[r²SCAN] Ni7Mg (Fm-3m): net magnetic moment = 0.52 μB/atom
[HSE12s] tetragonal perovskite SrRuO3 (I4/mcm): net magnetic moment = 0.40 μB/atom; vs observed: SrRuO3 (GdFeO3-type orthorhombic perovskite, Pnma): saturation moment per atom 0.32 μB (approximate)
[r²SCAN] RuNiF6 (R-3): net magnetic moment = 0.50 μB/atom
[r²SCAN] Mg3NiO4 (Cmmm): net magnetic moment = 0.00 μB/atom
[GGA-PBEsol] C10H12Cl2CuN4O2 (P-1): net magnetic moment = 0.03 μB/atom
[optPBE-vdW] Hf2Fe3Ni4 (C2/m): net magnetic moment = 0.45 μB/atom
[GGA-PBEsol] CrCu2ZnN (P4/mmm), -4.5% biaxial strain in the (001) plane: net magnetic moment = 0.23 μB/atom
[rev-vdW-DF2] HfMnTe4 (P-3m1): net magnetic moment = 0.46 μB/atom
[r²SCAN] GdY3Cu2O8 (Amm2), +2% [010] uniaxial strain, lateral dimensions fixed: net magnetic moment = 0.50 μB/atom
[rev-vdW-DF2] CuPbMg2O4 (Pmm2): net magnetic moment = 0.07 μB/atom
[HSE] CuRuBr6 (C2/m): net magnetic moment = 0.37 μB/atom
[WC] CaCu3O4 (Cmmm), -1% uniaxial strain along [010]: net magnetic moment = 0.00 μB/atom